Calculated properties

## the reaction N2H4* → NH2NH* + H* on Ru(0001) precovered with 5.9 NH per nm², 1.02 nm² cell
RPBE//rev-vdW-DF2 results
intrinsic activation energy of the surface step, from the adsorbed reactant: 0.76 eV
E$_{TS}$ − E(separately adsorbed products): 1.14 eV
TS energy shift, covered minus clean surface, gas-referenced: 0.32 eV